DFT results

Crystal & Symmetry & Case & Theory & Remark & Result & experimental value \\
\hline
rutile cobalt(II) fluoride & - & (001) biaxial strain, ε$_∥$ = +1.6%, ε$_⊥$ = 0 & HSE03 & - & net magnetization 1.00 μB/atom & - \\
NiCo$_3$SiGe & Pm, #6 & (010) in-plane biaxial strain of +1.5% & PET-OMat-S (machine-learned potential) & - & ΔE vs. the undeformed cell 4.089 meV atom⁻¹; average in-plane normal stress (+ tensile, − compressive) 3.748 GPa & - \\
GaHg$_3$N & Pm$\bar{3}$m, #221 & - & SevenNet-0 (machine-learned potential) & - & minimum optical phonon frequency ω$_{min}$ at the Γ point (imaginary modes negative) -155.1 cm⁻¹ & - \\
InAl2P3 & Pmm2 & - & PBE & - & maximum first-shell bond length around aluminum 2.419 Å & - \\
ScH$_2$F & P4/mmm, #123 & - & HSE06 & - & calculated band gap 3.76 eV & - \\
Ga$_2$InScO$_6$ & R3, #146 & - & MACE-MPA-0 (machine-learned potential) & without LO-TO splitting & maximum zone-center phonon frequency (no LO-TO splitting) 613 cm⁻¹ & - \\
3R-molybdenum disulfide & - & (0001) biaxial strain, ε$_∥$ = +1.5%, ε$_⊥$ = 0 & LDA & - & ΔE vs. the undeformed cell 7.143 meV atom⁻¹; average in-plane normal stress (+ tensile, − compressive) 4.394 GPa & - \\
yttrium nitride & P6$_3$/mmc, #194 & P63/mmc before relaxation & PBEsol & - & calculated band gap 0.65 eV & YN (Fm-3m): band gap 1.5 eV \\